DFT results

triclinic C₁₈H₁₈Br₂N₂O₂ (space group #2), at 1 GPa by evGW@r²SCAN => calculated Eg^dir 6.124 eV
tetragonal CdS (space group #136) by DD-r²SCANH => calculated Eg^dir 2.729 eV [expt.: CdS (P63mc): band gap = 2.45 eV (298 K)]
orthorhombic MgSnPSb (space group #24), with the lattice vectors of MgSnPAs by r²SCANh => calculated Eg^dir 1.339 eV
Ge3Si3C8 (space group R3m) by r2SCAN => calculated Eg^dir 0.625 eV
monoclinic C₃H₃IN₂O₃ (space group #11), at 4.5 GPa by HSE06+D3(BJ) => calculated Eg^dir 3.315 eV
monoclinic Ge₂SeTe (space group #11) by HSE06@PBE (remark: doubtful: the k-points may have missed a band edge, or a crossing of bands) => calculated Eg^dir 0.523 eV
tetragonal AgGaS₂, (100) in-plane biaxial strain of +1.2% by r²SCAN0 => calculated Eg^dir 3.170 eV, optical transition energy (median) 8.007 eV [expt.: unstrained AgGaS2 (I-42d): band gap = 2.75 eV (298 K)]
rhombohedral B₅PAs₃Sb (space group #160), (0001) in-plane biaxial strain of +1% by GFN1-xTB (tight binding) => calculated Eg^dir 1.209 eV